| Formula | Case | Method | Remark | XPS chemical shift ΔE_b of the In 3d level relative to its mean in the defect-free film [eV] |
|---|---|---|---|---|
| amorphous InGaZnO4 with a low mass density of 4.75 g cm⁻³ | In atom (neighbours O at 2.00, 2.06, 2.09 and 2.13 Å; nearest metal In at 3.26 Å; 2.4 Å from the defect) at an O vacancy (charge +2; the missing O was bonded to 3 In and 1 Ga; nearest metals In at 2.4 Å, In at 2.6 Å, Ga at 2.7 Å, In at 3.0 Å and Zn at 3.6 Å) | HSE06 ΔSCF on r²SCAN geometries | not checked against measurements; a learned potential made the glass; the structure isn't a minimum in HSE06; includes a lasting rearrangement of the glass; without the cell's charged background, about 0.2 eV higher per unit of positive charge | 0.64 |